crystal & symmetry & theory & lanthanum electric field gradient (Vzz) [×10²¹ V/m²] & absolute value of the nuclear quadrupole coupling constant of lanthanum [MHz] & highest pure quadrupole resonance frequency of lanthanum [MHz] & iridium electric field gradient (Vzz) [×10²¹ V/m²] & EFG asymmetry parameter η at the Ir site \\
\hline
cubic IrLaP & P213, no. 198 & r2SCAN & -0.06 & 0.279 & 0.060 & 32.1 & 0.00 \\